r²SCAN on HSE06 geometries gives iron incorporated on the zirconium sublattice ($\mathrm{Fe_{Zr}}$) in monoclinic ZrO$_{2}$ [P2$_{1}$/c, No. 14] (charge -2, spin 2, about C1 symmetry, nucleus: Zr with 7 O at 1.96 to 2.34 Å, 3.87 Å from the atom with the most spin) (remark: hardly checked against measurements for such a metal; the isotropic part lacks core polarization; in a test radical the isotropic part was over 25% off the all-electron value) an axial ⁹¹Zr hyperfine coupling b (A∥ = a + 2b) of -0.24 MHz.